{"compound": "trigonal ordered Ge0.125Si0.875", "space_group": "P3m1", "system": "neutral silicon monovacancy (V_Si) (site 3 of 7), Ge-rich environment, 32 atoms per supercell", "method": "PET-OMat-S (machine-learned potential)", "remark": "doubtful: the cell, or its vacuum, may be too small for this result", "E_f [eV]": 2.85}
{"compound": "PtPdNi2Si4", "space_group": "Pm", "system": "neutral Si-on-Pt antisite, 32-atom cell, from the pure elements", "method": "PET-OMat-S (machine-learned potential)", "E_f [eV]": 2.68}
{"compound": "rhombohedral B2AsSb", "space_group": "R3m", "system": "neutral boron monovacancy (V_B) (next to 3 As and 1 Sb), 28-atom host supercell, chemical potentials taken from the elemental phases", "method": "revPBE", "remark": "doubtful: it includes the strain energy of another functional's geometry", "E_f [eV]": 1.44}
{"compound": "tetragonal ordered Mg0.5Zn0.5O", "space_group": "P-4m2", "system": "neutral oxygen monovacancy (V_O), 32-atom host supercell, chemical potentials taken from the elemental phases", "method": "DFT (LDA)", "E_f [eV]": 5.36}
{"compound": "3C-SiC", "space_group": "F-43m", "system": "neutral antisite carbon on the silicon sublattice (C_Si), C-rich environment, 54 atoms per supercell", "method": "PET-OMAD-S (machine-learned potential)", "E_f [eV]": 3.06}
{"compound": "Zr2AlN", "space_group": "P63/mmc", "system": "neutral Al vacancy, 32-atom cell, from the pure elements", "method": "DFT (PBE)", "E_f [eV]": 2.97}
{"compound": "rhombohedral InGaZnO4", "space_group": "R3m", "system": "neutral antisite indium on the gallium sublattice (In_Ga), 28-atom host supercell, chemical potentials taken from the elemental phases", "method": "DFT (PBEsol)", "E_f [eV]": 1.39}
{"compound": "trigonal PbCdI4", "space_group": "P3m1", "system": "neutral antisite cadmium on the lead sublattice (Cd_Pb), 24-atom host supercell, chemical potentials taken from the elemental phases", "method": "DFT (LDA)", "E_f [eV]": 0.20}
{"compound": "monoclinic Ga5AlN6", "space_group": "Cm", "system": "neutral gallium monovacancy (V_Ga) (site 2 of 5), 36-atom host supercell, chemical potentials taken from the elemental phases", "method": "DFT (PBEsol)", "E_f [eV]": 7.59}
{"compound": "orthorhombic VMoB4", "space_group": "Pmmm", "system": "neutral boron monovacancy (v_B) (site 2 of 2), 24-atom host supercell, chemical potentials taken from the elemental phases", "method": "DFT (PBEsol)", "E_f [eV]": -0.28}
{"compound": "Hf5CN4", "space_group": "R-3m", "system": "neutral N vacancy (site 1 of 2), 30-atom cell, from the pure elements", "method": "DFT (LDA)", "remark": "doubtful: it includes the strain energy of another functional's geometry", "E_f [eV]": 4.40}
{"compound": "trigonal GeSi11", "space_group": "P3m1", "system": "neutral germanium monovacancy (V_Ge), Si-rich environment, 48 atoms per supercell", "method": "DFT (r2SCAN)", "remark": "doubtful: it includes the strain energy of another functional's geometry", "E_f [eV]": 3.79}
{"compound": "orthorhombic Ti2NbCN2", "space_group": "Amm2", "system": "neutral antisite nitrogen on the carbon sublattice (N_C) (next to 2 Nb and 4 Ti), 24-atom host supercell, chemical potentials taken from the elemental phases", "method": "SevenNet-l3i5 (machine-learned potential)", "E_f [eV]": -1.31}
{"compound": "monoclinic ordered Si2.5Ge0.5N4", "space_group": "Pm", "system": "neutral antisite germanium on the silicon sublattice (Ge_Si) (site 2 of 5), 42-atom host supercell, chemical potentials taken from the elemental phases", "method": "r²SCAN+rVV10", "remark": "doubtful: it includes the strain energy of another functional's geometry", "E_f [eV]": 2.57}
{"compound": "LiCuO", "space_group": "C2/m", "system": "neutral O vacancy (next to 3 Cu and 1 Li), 24-atom cell, from the pure elements", "method": "SevenNet-l3i5 (machine-learned potential)", "E_f [eV]": 3.27}
{"compound": "rhombohedral ordered GeS0.5Se0.5", "space_group": "R3m", "system": "neutral hydrogen in an interstitial position (H_i), 28-atom host supercell, chemical potentials taken from the elemental phases", "method": "DFT (PBE)", "remark": "doubtful: it includes the strain energy of another functional's geometry", "E_f [eV]": 1.61}
{"compound": "Li3Bi", "space_group": "P63/mmc", "system": "neutral Li vacancy (11-fold site), 24-atom cell, Li-rich", "method": "PBEsol+D3(BJ)", "E_f [eV]": 1.54}
{"compound": "PbGe3Te4", "space_group": "Cm", "system": "neutral Ge-on-Te antisite (site 3 of 3), 24-atom cell, from the pure elements", "method": "AM05", "remark": "doubtful: it includes the strain energy of another functional's geometry", "E_f [eV]": 1.57}
{"compound": "NbW2MoSe8", "space_group": "Pmm2", "system": "neutral Mo-on-W antisite (site 1 of 2), 24-atom cell, from the pure elements", "method": "PBE+D3(BJ)", "E_f [eV]": -0.36}
{"compound": "orthorhombic HfZrTi2N4", "space_group": "Pmmm", "system": "neutral zirconium monovacancy (V_Zr), 32-atom host supercell, chemical potentials taken from the elemental phases", "method": "PET-OMat-S (machine-learned potential)", "E_f [eV]": 3.18}
{"compound": "Ga4PSb3", "space_group": "Amm2", "system": "neutral H interstitial, 32-atom cell, from the pure elements", "method": "DFT (PBEsol)", "E_f [eV]": 1.04}
{"compound": "trigonal ordered W0.5Mo0.5Al5", "space_group": "P312", "system": "neutral antisite tungsten on the aluminum sublattice (W_Al) (site 2 of 5), 36-atom host supercell, chemical potentials taken from the elemental phases", "method": "PET-OMAD-S (machine-learned potential)", "E_f [eV]": 0.85}
{"compound": "monoclinic BaC2N2S2", "space_group": "C2/c", "system": "neutral nitrogen monovacancy (V_N), 28-atom host supercell, chemical potentials taken from the elemental phases", "method": "DFT (r2SCAN)", "E_f [eV]": 3.55}
{"compound": "CaCu5", "space_group": "P6/mmm", "system": "neutral Cu-on-Ca antisite, 36-atom cell, Cu-rich", "method": "PET-MAD-S 1.6 (machine-learned potential)", "E_f [eV]": 1.25}
{"compound": "Co4GeSi3", "space_group": "R3", "system": "neutral Ge-on-Si antisite, 32-atom cell, from the pure elements", "method": "DFT (PBEsol)", "E_f [eV]": 0.93}
{"compound": "Pb3ZrTi2O9", "space_group": "Pm", "system": "neutral Zr-on-Pb antisite (4-fold site), 30-atom cell, from the pure elements", "method": "DFT (r2SCAN)", "remark": "doubtful: it includes the strain energy of another functional's geometry", "E_f [eV]": -2.30}
{"compound": "rhombohedral ZrTa4C5", "space_group": "R-3m", "system": "neutral zirconium monovacancy (V_Zr), 40-atom host supercell, chemical potentials taken from the elemental phases", "method": "rev-vdW-DF2", "remark": "doubtful: it includes the strain energy of another functional's geometry", "E_f [eV]": 6.28}
{"compound": "trigonal ScInAlN3", "space_group": "P3m1", "system": "neutral nitrogen monovacancy (V_N) (next to 3 In and 3 Sc), 24-atom host supercell, chemical potentials taken from the elemental phases", "method": "PET-OMat-S+D3(BJ) (machine-learned potential)", "E_f [eV]": 2.72}
{"compound": "tetragonal BaSr2Ti3O9", "space_group": "P4/mmm", "system": "neutral oxygen self-interstitial (O_i), 30-atom host supercell, chemical potentials taken from the elemental phases", "method": "DFT (PBE)", "E_f [eV]": 4.57}
{"compound": "cubic ordered Hf0.5Zr0.5Mo2", "space_group": "F-43m", "system": "neutral zirconium monovacancy (V_Zr), 24-atom host supercell, chemical potentials taken from the elemental phases", "method": "DFT (PBE)", "E_f [eV]": 5.43}
{"compound": "orthorhombic Mo2VReS8", "space_group": "Pmm2", "system": "neutral molybdenum monovacancy (v_Mo) (site 2 of 2), 24-atom host supercell, chemical potentials taken from the elemental phases", "method": "SCAN", "remark": "doubtful: it includes the strain energy of another functional's geometry", "E_f [eV]": 5.65}
{"compound": "WVSe4", "space_group": "P-6m2", "system": "neutral W vacancy, 24-atom cell, from the pure elements", "method": "SevenNet-l3i5 (machine-learned potential)", "remark": "doubtful: it includes the strain energy of another functional's geometry", "E_f [eV]": 2.93}